PET-OMat-S (machine-learned potential) run on LuScV2O8 (space group I-4, #82) finished: elastic constant C44 = 43.10 GPa, Hill-averaged Poisson ratio = 0.355, polycrystalline longitudinal sound velocity = 6.239 km s⁻¹, S-wave velocity of the polycrystalline material = 2.957 km s⁻¹, Debye temperature derived from elastic moduli = 442.7 K